Computed values

LDA predicts that M'-yttrium tantalate (No. 13) (+1.5% isotropic strain within the (100) plane) has a hole mass (harmonic mean over directions) of 1.797 m_e, an energy relative to the unstrained cell of 4.807 meV/atom and a mean in-plane stress, positive in tension of 4.250 GPa.

PBE predicts that MgZn₆O₇ (No. 44) (+3% equibiaxial strain in (001), other strain components zero) has a hole mass (harmonic mean over directions) of 0.483 m_e, an energy relative to the unstrained cell of 16.94 meV/atom and a mean in-plane stress, positive in tension of 7.103 GPa.

LDA predicts that Zn5S2SeTe2 (R3m) has a hole mass (harmonic mean over directions) of 0.228 m_e.

LDA predicts that Pb2ZrHfO6 (R3m) (+1.6% uniaxial strain along [0001]) has a hole mass (harmonic mean over directions) of 0.773 m_e, an energy relative to the unstrained cell of 1.779 meV/atom and a uniaxial stress, positive in tension of 2.499 GPa.

PBE predicts that Pb₅SnS₄Se₂ (No. 12) (under uniaxial strain of +3% in the [010] direction, other dimensions fixed) (remark: doubtful: the gap is so narrow that the bands may be inverted) has a hole mass (harmonic mean over directions) of 0.141 m_e.

PBEsol gives ordered In₀.₅GaAl₀.₅O₃ (No. 8) (-1.6% isotropic strain within the (001) plane) (remark: doubtful) a hole mass (harmonic mean over directions) of 2.788 m_e.

GLLB-SC predicts that TiSiC2 (P3m1) (at 3 GPa) has a hole mass (harmonic mean over directions) of 0.688 m_e.

rev-vdW-DF2 predicts that ordered Sn₀.₂₅Ge₀.₇₅S₀.₅Se₀.₅ (No. 6) (uniaxial [010] strain of -1.2%) has a hole mass (harmonic mean over directions) of 0.395 m_e, an energy relative to the unstrained cell of 0.575 meV/atom and a uniaxial stress, positive in tension of -0.639 GPa.

PBE predicts that Cd₂HfSiN₄ (No. 7) (remark: doubtful) has a hole mass (harmonic mean over directions) of 1.603 m_e.

WC predicts that YScGaN₃ (No. 156) has a hole mass (harmonic mean over directions) of 0.617 m_e.

r²SCAN gives Ga₅AlN₆ (No. 146) a hole mass (harmonic mean over directions) of 0.498 m_e.

r²SCAN predicts that ordered Hg₀.₇₅Zn₀.₂₅S₀.₇₅Se₀.₂₅ (No. 6) (constrained to the Cd₃ZnS₃Se lattice) (remark: doubtful: the gap is so narrow that the bands may be inverted) has a hole mass (harmonic mean over directions) of 0.117 m_e.